| crystal | space group | functional | first-shell ⟨d⟩ at the Cl site [Å] |
|---|---|---|---|
| monoclinic HgPb2Cl4 | C2/m | r²SCAN | 3.036 |
| monoclinic RbTaSCl4 | C2 | r2SCAN+D3(BJ) | 2.366 |
| monoclinic MoO2Cl2 (molybdenum dioxydichloride) | Cc | r2SCAN+rVV10 | 2.293 |
| monoclinic Hg3NCl3 | Pm | HSE | 2.834 |
| KSnClI2 | P21/m | rVV10 | 2.565 |